First-principles data

HSE06 run on ZrGe2O6 in P-31m finished: computed smallest valence-to-conduction band gap at the same k-point = 5.535 eV
PBEsol run on Ni6Pt2CoCu5 in Cm finished: average volume per atom = 11.5 Å3/atom
HSE06 run on cubic Laves phase Cr2Nb finished: heat of formation = 0.69 eV/atom; vs measured: formation enthalpy -5 kcal/mol (298 K)
HSE12 run on CoAgK2H6 in P-3m1, neutral K-site vacancy (V_K), 30-site supercell finished: computed largest gap near EF = 3.480 eV, computed gap between the highest occupied and lowest unoccupied levels = 0.000 eV, total spin moment ms of the cell = 1 μ_B, maximum atom-resolved spin moment = 0.101 μ_B